DFT results

Pt2Ni (Immm)
functional: DFT-r2SCAN
colour parameter L*: 87
CIELAB a*: 0.00
CIE b*: 5
chroma (C*ab): 5